With transition-state theory on RPBE//r²SCAN+rVV10, we obtain for the etch step (*Si)GeHF2 + HF(g) + H2O(g) → *SiH + GeHF3(g) + H2O(g) (HF breaking the last Ge-Si back bond, with H2O as the proton's relay) on Si(111):H (1 H per top Si) (supercell cross-section 1.15 nm²) (remark: r2SCAN+rVV10 missed its lab check on barriers) a log10 of the forward rate constant (s⁻¹) at 25 °C, starting from the adsorbed reactant of -21.5. Calculations on the etch step (*O)3Si(OH) + HF(g) + HF(g) → (*O)3SiF + HF(g) + H2O(g) (HF replacing OH, with a second HF as the proton's relay) on OH-terminated α-cristobalite SiO2(101) (4.9 single silanols/nm²) (1.63 nm^2 surface supercell) with transition-state theory on r²SCAN+rVV10 (remark: this method missed its lab check on barriers; the products lie above the transition state) yield a base-10 logarithm of the forward rate constant in s⁻¹ at 25 °C, with the adsorbed state as the initial state of -0.1, a base-10 logarithm of the forward rate constant in s⁻¹ at 250 °C, with the adsorbed state as the initial state of 4.8 and a base-10 logarithm of the forward rate constant in s⁻¹ at 600 °C, with the adsorbed state as the initial state of 7.4. Calculations on the reaction SiH2Cl* → SiHCl* + H* (decomposition of an adsorbed fragment; the group's H moves to a surface Si atom that is two bonds from its site, and its Si atom bonds to a surface Ge atom that is two bonds from its site) at the two atoms of one dimer (Si-SiH2Cl and Si-Cl) on otherwise adsorbate-free Si0.5Ge0.5(001) 2×1 surface, epitaxially strained to Si (−2.0%) (periodic surface cell, 2.36 nm²) with transition-state theory on RPBE//r²SCAN+rVV10 (remark: r2SCAN+rVV10 missed its lab check on barriers; a state with two lone dangling bonds may have a lower, spin-polarized form; one random arrangement of the alloy; the saddle may be that of another motion) yield a log₁₀ of the first-order rate constant for barrier crossing at 400 °C, in s⁻¹ of 7.6, a log₁₀ of the first-order rate constant for barrier crossing at 600 °C, in s⁻¹ of 8.7, a log₁₀ of the first-order rate constant for barrier crossing at 800 °C, in s⁻¹ of 9.4 and a log₁₀ of the first-order rate constant for barrier crossing at 1000 °C, in s⁻¹ of 9.9.